Calculated properties

## Ni(CO)4 adsorbed on Al/Ni-terminated NiAl(110) precovered with 4.3 CO per nm², 0.94 nm² cell
rev-vdW-DF2 results
remark: an adsorbed state may be short-lived; it may split as it lands
adsorption-induced work function change: 0.14 eV

## AlH(CH3)* on Al-terminated Al3Ti(110) precovered by CH3* at 8.6 nm⁻², A = 1.4 nm²
rev-vdW-DF2 results
remark: the surface itself rearranges; the layer rearranges into a lower form than its reference; an adsorbed state may be short-lived; the layer has a lower arrangement that the search missed; the layer is metastable
adsorption-induced work function change: 0.04 eV
highest unscaled harmonic adsorbate frequency ω_max: 3048 cm^-1